Simulation summary

Formula & Case & Method & Remark & Result \\
\hline
Br-terminated Si(100)-(2×1), one Br per dimer atom & etch step (*Si)2SiBr2 + HBr(g) → (*Si)SiBr3 + *SiH (HBr breaking the Si-Si back bond; once the site has reacted with 1 Br2), 1.18 nm² supercell & rev-vdW-DF2//r²SCAN+rVV10 & r2SCAN+rVV10 missed its lab check on barriers; a higher saddle may lie on the way; a lower path may exist; includes the strain of a crowded layer; one ligand starts as a bridge to another atom; other bonds change too; the saddle covers only a later part of the step; the saddle covers only part of the step & reverse barrier 1.75 eV \\
Si$_{0.5}$Ge$_{0.5}$(100)-(2×1) slab with every dimer atom bonded to a single Cl & etch step (*Ge)2SiCl2 + Cl(g) → (*Ge)SiCl3 + *Ge• (Cl• breaking the Si-Ge back bond, from the Si side; once the site has reacted with 1 Cl2), four-coordinate silicon site, initial bond distances 2.03 and 2.09 Å to chlorine, 2.37 and 2.43 Å to germanium, 1.22 nm² cell & HSE06-D3(BJ)//r²SCAN+rVV10 with a ωB97M-V cluster correction & r2SCAN+rVV10 missed its lab check on barriers; a higher saddle may lie on the way; includes the strain of a crowded layer; one random arrangement of the alloy; semilocal DFT tends to lower or remove radicals' barriers; the path was followed in a higher electronic state; the saddle covers only a later part of the step; the saddle covers only part of the step; the saddle may be that of another motion & reverse barrier 2.63 eV \\
hexagonal wurtzite ZnO(0001) surface hydroxylated with 5.6 bridge-bonded OH per nm² & reaction OH* + H2S → SH* + H2O (surface group's replacement), 1.08 nm² supercell & HSE06-D3(BJ)//r²SCAN+rVV10 & not checked against measurements; a barrierless path may exist; a higher saddle may lie on the way; the polar slab has an unscreened field; the product isn't quite the equation's; the saddle covers only a later part of the step; the saddle covers only part of the step & reverse barrier (from the adsorbed products) 0.44 eV \\
GaN(0001) with 75 % Cl coverage relative to top-layer Ga & etch step *GaCl + *N + HF(g) + H2O(g) → *GaCl-F + *N-H + H2O(g), where F is shared with Ga and Ga (HF splitting its H-F bond over GaCl and N, with H2O as the proton's relay), 1.05 nm² cell, N site starting with 1.93, 1.94, 1.95 and 1.98 Å bonds to Ga & rev-vdW-DF2//r²SCAN+rVV10 & not checked against measurements; a higher saddle may lie on the way; other bonds change too; the polar slab has an unscreened field; the product isn't quite the equation's; the saddle covers only a later part of the step; the saddle covers only part of the step & reverse barrier (from the adsorbed products) 0.92 eV \\
SiO$_2$(101) (α-cristobalite, 4.9 single silanols/nm²) & reaction O-SiHCl2* + OH → O-SiCl2* + H2O (hydrogen abstraction by a radical; following O-H* + SiHCl3 → O-SiHCl2* + HCl; the grafted Si is bonded to one O of the surface), cell area 1.63 nm² & HSE06-D3(BJ)//r²SCAN+rVV10 with a ωB97M-V cluster correction & not checked against measurements; a higher saddle may lie on the way; depends by tenths of an eV on whether the radical is hydrogen-bonded; depends on whether the radical takes a hydrogen bond; the saddle covers only a later part of the step; the saddle covers only part of the step & reverse barrier (from the adsorbed products) 1.24 eV \\
•Si≡Si3 defect near the SiO$_2$/Si(001) interface in model 3 & 0.8 Å into the Si from interface 2, total charge 0, reaction: Si• + HCl → Si-Cl + H & HSE & one path at one site in one model; the released atom ends up bonded, not free; may include a change elsewhere in the stack; not checked against measurements & reverse barrier 1.10 eV \\
near-interface Si dangling bond with one Ge and two Si back-bonds at SiO$_2$-covered Si$_{0.5}$Ge$_{0.5}$(001) strained to Si & 0.8 Å into the Si0.5Ge0.5 from interface 2, total charge +1, reaction: Si-H + H on an anion → bare Si + H2 & HISS & one path at one site in one model; the H2 is bound to the site; the same calculation in HSE06 missed its lab check & reverse barrier 0.33 eV \\
O vacancy near the interface of HfO$_2$/SiO$_2$ on Si(110) & 0.4 Å into the amorphous SiO2 from interface 3, the second interface of SiO2 with HfO2, total charge 0, reaction: Si-Si + H2 → Si-H + H-Si & HISS & one path at one site in one model; not checked against measurements & reverse barrier 2.80 eV \\
O vacancy near the interface of the (001) face of monoclinic HfO$_2$ on amorphous SiO$_2$ & 5.9 Å into the monoclinic HfO2 from interface 2, total charge +1, reaction: H in the O vacancy → the vacancy + H on a nearby anion & r²SCAN & one path at one site in one model; the end is hardly a minimum; the products have a lower arrangement; not checked against measurements & reverse barrier 0.01 eV; reaction energy (final less initial state) 3.34 eV \\
β-Si3N4(0001) with 6.0 NH2 and 6.0 NH per nm² & etch step (*N)2(*NH)Si(NH2) + HCl(g) → (*N)2(*NH)SiCl + NH3(g) (HCl replacing NH2), 1.50 nm² cell & ωB97M-V//r²SCAN+rVV10 & r2SCAN+rVV10 missed its lab check on barriers; a higher saddle may lie on the way; the saddle covers only a later part of the step; the saddle covers only part of the step & reverse barrier (from the adsorbed products) 1.52 eV \\
bare monoclinic HfO2(-111) & ligand transfer O* + GeF4 → O-GeF3* + F*, which hands F to a top Hf atom (originally bonded to 6 O), 1.31 nm² cell & ωB97M-V//r²SCAN+rVV10 & not checked against measurements; a higher saddle may lie on the way; the saddle covers only a later part of the step; the saddle covers only part of the step & reverse barrier 0.00 eV \\